Simulation summary

| crystal | symmetry | system | theory | remark | result |
|---|---|---|---|---|---|
| clean Si0.5Ge0.5(001)-(2×1) strained to Si (−2.0%) | - | reaction PH3(g) → PH2* + H* (dissociative adsorption; PH2 goes to the Si atom and H to the Ge atom) at the two atoms of one dimer (bare Si and bare Ge), 2.36 nm² cell | transition-state theory on HSE06-D3(BJ)//r2SCAN+rVV10 | r2SCAN+rVV10 missed its lab check on barriers; one random arrangement of the alloy | log10 of the gas-surface reaction rate in s⁻¹ per free site at a reactant gas pressure of 1 Torr and 400 °C 4.8; log10 of the gas-surface reaction rate in s⁻¹ per free site at a reactant gas pressure of 1 Torr and 600 °C 4.3; log10 of the gas-surface reaction rate in s⁻¹ per free site at a reactant gas pressure of 1 Torr and 800 °C 3.9; log10 of the gas-surface reaction rate in s⁻¹ per free site at a reactant gas pressure of 1 Torr and 1000 °C 3.8; log10 of the rate constant in s⁻¹ from the adsorbed state at 400 °C 5.7; log10 of the rate constant in s⁻¹ from the adsorbed state at 600 °C 7.2 |
| H-covered GaP(001)-2×2 | - | reaction Ga(C2H5)3(g) + H* → Ga(C2H5)2* + C2H6(g) (exchange with a surface group; the molecule's C atom bonds to the surface group's H atom, and the rest of the molecule stays on the surface) at a surface P atom, one H on each dimer, 1.18 nm² cell | RPBE//r2SCAN+rVV10 | not checked against measurements | E_ads of the unreacted molecule (negative = bound) 0.28 eV; reaction energy with both reactants and products at infinite separation -0.96 eV; product-complex energy relative to the separated reactants (products adsorbed, not yet desorbed) -0.29 eV |
| pristine MgO(100) | - | surface Mg atom (bonded to 5 O; 2.2 Å below the adsorbate-free surface's top heavy atom) beside the adsorbed product of the step Si2Cl6 → SiCl3* + SiCl3* (SiCl3 = trichlorosilyl), coverage 0.71 per nm² | r2SCAN ΔSCF on r2SCAN+rVV10 geometries | its lab check passed, but had no case like this; the product may have lower forms | Mg 2p3/2 BE shift from the substrate signal 0.50 eV; initial-state contribution to the substrate-referenced magnesium 2p3/2 binding-energy shift 0.53 eV; relaxation contribution to the Mg 2p3/2 chemical shift with respect to the substrate peak -0.03 eV |
| O3/zb-ZnS(110) (clean) | - | coverage 0.82 per nm², reacted: split into 3 × O (on S and Zn), 2 O-O bonds opened | HSE06-D3//r2SCAN+rVV10 | the same calculation in r2SCAN+rVV10 missed its lab check; other products may be lower | adsorption energy with surface reaction, referenced to the gas-phase molecule (exothermic negative) -6.81 eV |
| hydroxylated monoclinic HfO2(001), with 7.6 bridging OH per nm², then modified (added HCl: 0.9 per nm²) | - | recoil ejection of Cl from the surface, kick along the outward normal to the Cl atom, which has 1 Cl-Hf bond to the surface and is outermost, 1.06 nm² cell at 0 K, one trajectory after a recoil of 6.365 eV | r2SCAN molecular dynamics | - | peak restoring force on Cl 1.57 eV/Å; displacement of Cl along the outward surface normal at the maximum restoring force 0.76 Å; outgoing angle θ_out measured from the normal as the Cl gets clear of the surface 3 deg; kinetic energy of Cl parallel to the surface at the moment of escape 0.01 eV; total kinetic energy of the slab atoms at the moment the Cl comes clear 0.13 eV; displacement of the most displaced slab atom as the chlorine atom clears the surface 0.68 Å |
| amorphous mixed oxide of indium, gallium and zinc in the atomic proportions 1:2:1 | - | In atom (bonded to 4 O; to 5 O without the defect; 2.75 Å from the defect) at an O vacancy (charge +2; the missing O was bonded to 1 In, 1 Ga and 1 Zn; nearest metals Zn at 2.5 Å, In at 2.8 Å, Ga at 2.9 Å, Ga at 3.2 Å and Zn at 3.3 Å) | LAK on r2SCAN geometries | such values missed their lab check, which had only other elements; a learned potential made the glass | ¹¹⁵In quadrupolar coupling constant C_Q -263 MHz |
| Si(100)-(2×1), with one H on each dimer atom | - | band of the antisymmetric C-H stretch of CH3 bonded to N (the higher in wavenumber of 2 such; one mode per cell) at the reacting site after the step Si-H* + Hf(NEtMe)4 → Si-Hf(NEtMe)3* + HNEtMe, 1.2 nm² cell | r2SCAN+rVV10 | not checked against measurements; the product may have lower forms | per-cell infrared absorption intensity for light polarized normal to the surface 0.2 km/mol |
| (CH3)3CNH2 on Me-amd-precovered Rh(111) (2.5 Me-amd/nm²) | - | 1.57 nm² cell, Me-amd: N,N'-dimethylacetamidinate | optB88-vdW//rev-vdW-DF2 | the same calculation in rev-vdW-DF2 missed its lab check on clean surfaces; the clean surface's cell may differ in width | change in adsorbate binding energy from the clean surface (positive = weakened, negative = strengthened) 0.27 eV |
| cubic RhAl | Pm-3m, no. 221 | Na_Al | RPBE on r2SCAN geometries | not checked against measurements | Na impurity formation energy, referenced to bulk Na and bulk Al 2.33 eV |
| non-crystalline Al3O3N | - | reaction Al-N + HCl → Al-Cl + H-N of one molecule with one Al-N bond, at one 1.97 Å bond picked as typical, with the attacked Al bonded to 3 O and 2 N, and the leaving N to 4 Al at angles of 88°, 98° and 124° to the bond | rev-vdW-DF2 on r2SCAN+rVV10 geometries | the same calculation in r2SCAN+rVV10 missed its lab check on reaction energies; a learned potential made the glass; other bonds change too; the search is unsure in glasses with a metal; the molecule falls apart with no barrier | reaction energy relative to the gas-phase molecule and the pristine glass (negative = exothermic) 2.10 eV |
| β-Si3N4(0001) (6.0 OH/nm², 6.0 NH/nm²) after Br substitution of 2.0 OH/nm² | - | 1.50 nm² cell | r2SCAN+rVV10 | the starting surface has a lower form | mean Bader charge of added Br bonded to 1 Si -0.73 e; average Br-Si distance for added Br with 1 bonded Si neighbors 2.249 Å |
| amorphous In-Ga-Zn oxide (In:Ga:Zn = 3:1:1) | - | O atom (bonded to 2 In and 2 Zn; 2.88 Å from the defect) at an O vacancy holding two H (charge 0; as two H on metals; the missing O was bonded to 3 In and 1 Zn; nearest metals In at 2.1 Å, In at 2.1 Å, Zn at 2.3 Å, In at 2.5 Å and Zn at 2.9 Å) | HSE06 on r2SCAN geometries | such values missed their lab check; a learned potential made the glass | oxygen-17 quadrupolar coupling C_Q 2.86 MHz |